LC-ωPBE-D3(BJ)/SMD//B3LYP-D4 run on Ge–Ge bond scission in the Ge model cluster Ge(OH)₂F–GeH₃ by F⁻(aq), 3 further explicit waters, etchant at 1 mol/L, associative path (remark: this method missed its lab check) finished: Gibbs energy of the third intermediate relative to the separated reactants (with the bond broken and a new group on the center, 25 °C) = 130.9 kJ/mol, Gibbs energy of the fourth transition state relative to the separated reactants (2 H transfers, 25 °C) = 138.3 kJ/mol, Gibbs energy of the product complex relative to the separated reactants (25 °C) = -1.2 kJ/mol
RPBE run on a 3-atom Zn cluster on Mo(110), unreacted with the surface (remark: the same calculation in r2SCAN+rVV10 missed its lab check) finished: energy of the heaped or upright form less the flat-lying form = 0.94 eV
r2SCAN+rVV10 run on bare monoclinic ZrO2(-111), band of the skeletal bend at N bonded to two C and two Zr (mixed with the antisymmetric Zr-N stretch of N bonded to two C and two Zr; skeletal bend at Zr bonded to N and six O; the lower in wavenumber of 2 such; one mode per cell) at the reacting site after the step SiMe3(NMe2) → SiMe3* + NMe2*, 1.3 nm² cell (remark: such values missed their lab check in r2SCAN+rVV10; the product may have lower forms; less sure, as it couples to atoms that were held) finished: harmonic wavenumber = 374 cm-1, harmonic wavenumber with D in place of H = 344 cm-1
rev-vdW-DF2 run on the reaction AlF* + H* → Al* + HF* on Al-terminated D023-ZrAl3(110) (remark: this method missed its lab check; a lower path, on which other bonds change too, may exist) finished: activation barrier from the separately adsorbed reactants = 2.07 eV